Simulation summary

transition-state theory on optB88-vdW//r²SCAN+rVV10 predicts that the reaction O-[C6H15Si]* + Hf(NMe2)4 → O-Hf(NMe2)3* + [C6H15Si]NMe2 (Hf(NMe2)4 = tetrakis(dimethylamido)hafnium) at a full inhibitor layer of butyl(dimethylamino)dimethylsilane (bound by SiMe2(nBu)(NMe2) + H* → SiC6H15* + C2H7N; 2.1 per nm²) on amorphous SiO2 with 4.1×10¹⁴ OH/cm² (surface cell area 1.45 nm², p = 10 Pa) (remark: not checked against measurements; from a constrained structure, not a true saddle; one patch of a glass that a learned potential made; the slab has a lower form; the true top may be higher; with estimated vibrations) has a log10 of the rate constant of the reaction from the adsorbed state in s⁻¹ (250 °C) of -9.7.
transition-state theory on optB88-vdW//r²SCAN+rVV10 gives the reaction RuO4 → RuO4* (in which the surface's Si-N bond parts) at a full inhibitor layer of benzenethiol (bound by PhSH + NH2* → C6H5S* + NH3; 3.4 per nm²) on amorphous Si3N4 with 4.3 NH2 and 4.3 NH per nm² (1.16 nm² cell, gas at 10 Pa) (remark: not checked against measurements; from a constrained structure, not a true saddle; its edge-sharing tetrahedra may be unusually reactive; one patch of a glass that a learned potential made; the slab has a lower form; with estimated vibrations) a log10 of the rate constant of the reaction from the adsorbed state in s⁻¹ (250 °C) of -17.7.